Simulation summary

We ran rev-vdW-DF2 on the detachment of one carbon atom from a C4* star to form CCC* and C* on Rh(111) (star-C4: three bare carbon atoms around a fourth) and found that its C-C distance in the transition state (breaking bond) is 2.17 Å, its magnitude of the transition state's imaginary frequency (rigid slab) is 358 cm-1, its net Bader charge on the adsorbate in the transition state is -1.00 e and its zero-point correction to the forward barrier is -0.06 eV. We ran HSE06 (relaxed in HSE06) on the fluorine-on-oxygen substitutional defect in amorphous indium-gallium-zinc oxide (In:Ga:Zn molar ratio of 1:4:1) (O site originally coordinated by Ga (1.82 Å), Zn (1.96 Å) and In (2.08 Å)) (remark: a learned potential made the glass; not checked against measurements; one site in one model) and found that its transition level below conduction band (+1/-1) is -0.31 eV. We ran PBE0-D4//rev-vdW-DF2 on solid Hf(C9H13)(C5H5)Cl2 (C9H13 has SMILES CCCCc1ccc[cH-]1) (molecular crystal, space group Pna21, 4 formula units per primitive cell, hypothetical packing copied from the Zr analogue) (remark: the same calculation in rev-vdW-DF2 missed its lab check on differences between like compounds) and found that its static sublimation energy (no vibrations) is 113.2 kJ/mol, its sublimation enthalpy at 298 K (estimated as the static energy minus 2RT) is 108.3 kJ/mol and its D4 dispersion part of the static sublimation energy is 106.8 kJ/mol. We ran ωB97M-V//ωB97X-D3(BJ) on the gas-phase reaction Hf(CH3)2Cp2 + Si(OH)2(OSiH3)2 → Hf(OSi(OH)(OSiH3)2)(CH3)Cp2 + CH4 (second reactant: a molecular model of a geminal silanol; surface modeled: silica) and found that its Eckart tunneling factor at the highest transition state (100 °C) is 1.1, its Eckart tunneling factor at the highest transition state (200 °C) is 1.1, its Eckart tunneling factor at the highest transition state (300 °C) is 1 and its Eckart tunneling factor at the highest transition state (400 °C) is 1. We ran harmonic transition-state theory on optB88-vdW//rev-vdW-DF2 on splitting of CH3NH2* into co-products CH3* and NH2* on the (111) face of molybdenum (remark: the same calculation in rev-vdW-DF2 missed its lab check on barriers) and found that its log10 of the forward rate constant in s⁻¹ (200 °C) is -2.4, its log10 of the forward rate constant in s⁻¹ (300 °C) is 0.3, its log10 of the forward rate constant in s⁻¹ (400 °C) is 2.2, its log10 of the backward rate constant in s⁻¹ (300 °C, per site at unit coverages) is -9.0 and its log10 of the reaction probability per collision from the gas (300 °C) is -5.1. When a vacancy of Al in wurtzite AlN (space group P63mc) (net spin 2 μB at charge -1 and 1 μB at charge -2) is calculated with r²SCAN (remark: such energies were too low in their lab check), the vertical emission energy if radiative (electron capture at charge -1) is 2.49 eV, the vertical photoionization energy (electron release from charge -2) is 3.46 eV, the vertical emission energy if radiative (hole capture at charge -2) is 1.44 eV and the vertical photoionization energy (hole release from charge -1) is 2.42 eV. We ran r2SCAN molecular dynamics on the recoil ejection of F from the surface of initially bare TiN(100), then modified (N replaced by 3 F: 1.4 per nm²) (kick along the outward normal to the F atom, which has 1 F-Ti bond to the surface and is outermost, 0.71 nm² cell at 0 K, one trajectory after a recoil of 6.491 eV) (remark: the fragment may still share charge with the slab where its flight was stopped) and found that its rise of the F (at 6.87 fs) is 0.54 Å, its rise of the F (at 14.75 fs) is 1.07 Å, its rise of the F (at 22.35 fs) is 1.51 Å, its rise of the F (at 32.77 fs) is 2.04 Å and its rise of the F (at 44.36 fs) is 2.58 Å. We ran rev-vdW-DF2//r2SCAN+rVV10 on the reaction HCl(g) → HCl(surface, split or whole) on GaN(0001) surface precovered with 3/4 ML OH and 1/4 ML H2O atop Ga, with 1.9 HCl per nm² then adsorbed (simulation cell with a 1.05 nm² cross-section parallel to the surface) (remark: not checked against measurements; a rebuilt layer, which a real surface needn't reach; the polar slab has an unscreened field; the starting surface has a lower form) and found that its mean reaction energy (from zero up to this coverage) is -1.19 eV and its mean reaction energy (from 1.0 per nm² up to this coverage) is -1.05 eV. We ran r2SCAN-D4//ωB97X-D3(BJ) on electron ionization of gaseous AgCl(PH3) with neutral loss of AgCl to leave PH3⁺ and 2 free electrons (remark: not checked against measurements) and found that its thermochemical threshold energy at 0 K is 11.17 eV. When an O atom (bonded to C and Hf; accepting an H bond from O; one of 3 alike) of intact adsorbed Hf(OMe)4 on hydroxylated α-Al2O3 (0001) facet with bridge-bonded OH at a surface concentration of 15.3/nm² (θ = 0.73 nm⁻²) is calculated with HSE06 ΔSCF on r2SCAN+rVV10 geometries (remark: not checked against measurements), the core-level O 1s binding-energy shift (relative to O bonded to C and Hf in gaseous Hf(OMe)4) is -1.86 eV. When a junction of two fcc Cu(111) electrodes with 12 C atoms per nm² between them (layers listed bottom-up, with close-packed rows aligned and the two leads in twin orientation) is calculated with RPBE (remark: the same calculation in r2SCAN missed its lab check; an idealized interface; the parted faces rebuild; a lower structure may exist), the work of separation (at the weakest cut) is 1.45 J/m². We ran ωB97M-V/SMD//B3LYP-D4 with no outer waters and a literature proton hydration energy on the ionization equilibrium [VO2(C2H4O2)(H2O)3]⁺ ⇌ H⁺ + [VO(C2H3O2)(OH)2(H2O)] + H2O in aqueous media (ligand, in any protonation state: acetate) (remark: this method missed its lab check; the method's mean absolute error on like measurements is 4.1 log units) and found that its pKa at 25 °C is -7.3 and its standard Gibbs energy of reaction at 25 °C is -41.7 kJ/mol.